Calculated properties

At the r²SCAN level, a SrGeTeS<sub>6</sub>(11-20) slab in P312 (9.5 Å slab) (remark: doubtful: it includes the strain energy of another functional's geometry) shows a surface energy γ of -0.10 J m-2.
At the GGA-PBEsol level, a TiLaGe<sub>2</sub>(001) slab in Cmcm (6.2 Å slab) shows a surface energy γ of 1.45 J m-2.
According to GGA-PBEsol, a hexagonal rubidium antimonide(0001) slab (11.1 Å slab) has a surface energy γ of 0.17 J m-2.
At the GGA-PBEsol level, a TaSiC<sub>2</sub>(11-20) slab in P3m1 (6.4 Å slab) shows a surface energy γ of 2.23 J m-2.